First-principles data

Calculations on a Hf_Ti center in Ti6Pt7Al16 (Fm-3m, no. 225) (1/6 substitution) with rMS-RPBEl yield a density of states within about 0.4 eV of the Fermi level of 0.294 states/eV per atom. Calculations on a Se_O center in ScGeO (P4/nmm, no. 129) (1/8 substitution) with HSE06 hybrid DFT yield a density of states within about 0.4 eV of the Fermi level of 0.181 states/eV per atom. Calculations on Co2AlSi2 (P-3m1, no. 164) with r2SCAN+SOC yield a density of states within about 0.4 eV of the Fermi level of 0.336 states/eV per atom. With HSE06 hybrid DFT, we obtain for a v_La[0] center in La2Pt4CuSi3 (C222, no. 21) (40-atom host supercell) a density of states within about 0.4 eV of the Fermi level of 0.435 states/eV per atom.